Simulation summary

Q: What does r2SCAN+D4 give for hexagonal Ag2O in P-3m1 (remark: the magnetic order is undecided)?
A: The maximum magnetic moment on an individual atom is 0.24 μB, the volume magnetization μ0M is 0.10 T, the abs((N_↑ − N_↓)/(N_↑ + N_↓)) at EF is 43 % and the ferromagnetic stabilization energy relative to the lowest competing magnetic order is 3 meV per magnetic atom.